First-principles data

Crystal	Space group	Case	Functional	Result
PbCdSeTe	R3m	ε_biax = +1.2% in the (101̄0) plane	PET-OMat-S (machine-learned potential)	strain energy 1.558 meV per atom; mean biaxial stress (tension positive) 0.633 GPa
HfTaN₂	P6̄m2	[0001] axis strained uniaxially by +0.5%	DFT (PBE)	electronic density of states near the Fermi level (within about 0.2 eV) 0.316 states/eV per atom; mean carrier speed at the Fermi energy 4.958 10⁵ m/s; strain energy 0.378 meV per atom; applied uniaxial stress (σ > 0 for tension) 2.632 GPa
KLaHf₂O₆	Amm2	-	mBJ	theoretical lowest direct band-gap energy E_dir 3.849 eV
LaFe₃Si₂	P6/mmm	ε_biax = -1.2% in the (0001) plane	DFT (PBE)	lattice parameter a 5.240 Å; lattice constant c 3.738 Å; calculated density 6.774 g/cc; average distance from each atom to its closest neighbor 2.508 Å; min. La–1NN distance 3.026 Å; maximum first-shell La–neighbour separation r_max 3.218 Å